## In3LuC6N12 (R3, no. 146)
r2SCAN results
mean atomic volume: 14.4 Å³/atom

## TaNbW4Mo2 (P-4m2)
HSE06 results
computed E_gap: 0.00 eV

## Re3Ti5 (P4/mmm, no. 123)
r2SCAN results
mass density: 10.55 g/cm^3
mean nearest-neighbour (NN) spacing: 2.650 Å
unit-cell edge length a: 3.156 Å
unit cell dimension c: 12.61 Å
avg. NN distance at the Re site (8 neighbors): 2.673 Å

## Cd5ZnS2Te4 (P3m1)
PBEsol results
bulk modulus K: 47 GPa